First-principles data

Compound, Space group, Functional, Computed band gap [eV]
tetragonal AuF6GaRb2, #139, HSE06, 3.81